First-principles data

Ba4As2BrI (R-3m) by DFT-PBEsol -> volume per atom 39 A^3/atom
2H-WTe2, uniaxial [0001] strain of +1.6% by DFT (LDA) -> volume per atom 25 A^3/atom
Ga4NAs3 (Amm2) by WC -> volume per atom 20 A^3/atom
ordered Sr0.75Ca0.25Se2 (P2) by DFT (r2SCAN) -> volume per atom 29 A^3/atom